Calculations on Ag2SnSe2S (space group Cmc21, orthorhombic) with r²SCAN+rVV10 yield a Debye-averaged speed of sound of 1.58 km/s, a fastest elastic wave speed in any crystal direction of 3.79 km/s, a minimum sound velocity over all directions of 1.22 km/s, a polycrystalline acoustic impedance of 18.7 MRayl and a minimum lattice thermal conductivity at 300 K (Cahill model) of 0.38 W/(m·K). With r2SCAN, we obtain for Ni2FeSbO6 (space group R3, rhombohedral) a Debye-averaged speed of sound of 4.20 km/s, a fastest elastic wave speed in any crystal direction of 7.29 km/s, a minimum sound velocity over all directions of 3.67 km/s, a polycrystalline acoustic impedance of 44.5 MRayl and a minimum lattice thermal conductivity at 300 K (Cahill model) of 1.35 W/(m·K). With r2SCAN, we obtain for ZnGeAsP (space group I212121, orthorhombic) a Debye-averaged speed of sound of 3.53 km/s, a fastest elastic wave speed in any crystal direction of 5.80 km/s, a minimum sound velocity over all directions of 2.65 km/s, a polycrystalline acoustic impedance of 26.1 MRayl and a minimum lattice thermal conductivity at 300 K (Cahill model) of 0.78 W/(m·K). With r2SCAN, we obtain for CuIn3Se5 (space group P1) a Debye-averaged speed of sound of 2.00 km/s, a fastest elastic wave speed in any crystal direction of 3.62 km/s, a minimum sound velocity over all directions of 1.37 km/s, a polycrystalline acoustic impedance of 17.7 MRayl and a minimum lattice thermal conductivity at 300 K (Cahill model) of 0.41 W/(m·K). Calculations on Li2CdSnS4 (space group Pmn21) with r²SCAN+rVV10 yield a Debye-averaged speed of sound of 2.40 km/s, a fastest elastic wave speed in any crystal direction of 4.75 km/s, a minimum sound velocity over all directions of 1.95 km/s, a polycrystalline acoustic impedance of 14.7 MRayl and a minimum lattice thermal conductivity at 300 K (Cahill model) of 0.57 W/(m·K). Calculations on ThOS (space group P4/nmm, tetragonal) with r2SCAN yield a Debye-averaged speed of sound of 3.12 km/s, a fastest elastic wave speed in any crystal direction of 5.42 km/s, a minimum sound velocity over all directions of 2.53 km/s, a polycrystalline acoustic impedance of 45.1 MRayl and a minimum lattice thermal conductivity at 300 K (Cahill model) of 0.80 W/(m·K). With r²SCAN+U, we obtain for Cu2Cd3(AsO4)4 (space group P1) a Debye-averaged speed of sound of 2.16 km/s, a fastest elastic wave speed in any crystal direction of 5.34 km/s, a minimum sound velocity over all directions of 1.37 km/s, a polycrystalline acoustic impedance of 18.7 MRayl and a minimum lattice thermal conductivity at 300 K (Cahill model) of 0.71 W/(m·K). Calculations on CaV3O8 (calcium vanadium oxide) (space group P21/m, monoclinic) with r²SCAN+U yield a Debye-averaged speed of sound of 3.98 km/s, a fastest elastic wave speed in any crystal direction of 7.90 km/s, a minimum sound velocity over all directions of 2.63 km/s, a polycrystalline acoustic impedance of 22.7 MRayl and a minimum lattice thermal conductivity at 300 K (Cahill model) of 1.18 W/(m·K).